{"formula": "an isolated pair of neutral He and O atoms", "case": "lowest electronic state found, classical scattering by the repulsive part of the potential, by centre-of-mass energy", "xc": "scalar-relativistic LDA", "remark": "not checked against measurements", "MTCS at 100 eV [Å²]": 0.541, "MTCS at 300 eV [Å²]": 0.257, "MTCS at 1000 eV [Å²]": 0.0830, "MTCS at 3000 eV [Å²]": 0.0213}
{"formula": "neutral Ba atom interacting with a neutral Ir atom in vacuum", "case": "lowest electronic state found, classical scattering, repulsive part of the potential, vs. center-of-mass energy", "xc": "scalar-relativistic PBE0", "remark": "not checked against measurements", "MTCS at 100 eV [Å²]": 5.53, "MTCS at 300 eV [Å²]": 3.78, "MTCS at 1000 eV [Å²]": 2.25, "MTCS at 3000 eV [Å²]": 1.27}
{"formula": "neutral Ga atom interacting with a neutral I atom in vacuum", "case": "lowest electronic state found, classical scattering, repulsive part of the potential, vs. center-of-mass energy", "xc": "scalar-relativistic r2SCAN", "remark": "not checked against measurements", "MTCS at 100 eV [Å²]": 4.67, "MTCS at 300 eV [Å²]": 2.95, "MTCS at 1000 eV [Å²]": 1.65, "MTCS at 3000 eV [Å²]": 0.866}
{"formula": "neutral Zn atom interacting with a neutral Se atom in vacuum", "case": "lowest electronic state found, classical scattering, repulsive part of the potential, vs. center-of-mass energy", "xc": "scalar-relativistic r2SCAN", "remark": "not checked against measurements", "MTCS at 100 eV [Å²]": 3.66, "MTCS at 300 eV [Å²]": 2.34, "MTCS at 1000 eV [Å²]": 1.32, "MTCS at 3000 eV [Å²]": 0.678}